Computed values

1. Ca₂TlIn (space group Fm-3m), spin-orbit: if heavy: Eliashberg theory (on r2SCAN's linear response, with PBEsol's spin-orbit correction) Tc (iso. Eliashberg, r2SCAN, incl. any SOC correction) 0.8 K, anisotropic Migdal–Eliashberg critical temperature Tc (r²SCAN, SOC-corrected where applicable) 0.8 K, electron-phonon interaction constant λ 0.56, logarithmic average phonon frequency ω_log in r2SCAN, including any spin-orbit correction 6.4 meV, Sommerfeld coefficient γ (r2SCAN, SOC-corrected where applicable) 6.79 mJ/(mol K²), London magnetic penetration depth of the defect-free crystal (r2SCAN plus any SOC correction) 43 nm